Compound & Method & Remark & Separation work [J/m2] & Work of adhesion (limited to the metal's work of cohesion) [J/m2] & Contact angle [deg] \\
\hline
interface between Ir(001) and polar orthorhombic hafnia-type HfO2(100) & r2SCAN+rVV10 & this method failed a lab check: a work of adhesion's change between two substrates & 1.97 & 1.97 & 116 \\